First-principles data

When Pb2HgSTe2 (P-3m1) is calculated with PET-OMat-S (machine-learned potential), the atomic volume is 30.4 Å³/atom.
When InAlN2 (R3m) is calculated with GGA-PBEsol, the atomic volume is 12.9 Å³/atom.
When MgHgS2 (Pmmn) is calculated with GGA-PBEsol, the ΔHf is -0.71 eV/atom.
We ran MACE-MPA-0 (machine-learned potential) on Sr2CaGeO (P4/mmm) and found that its largest normal-mode wavenumber at the simulation cell's Brillouin-zone center is 339.9 cm^-1.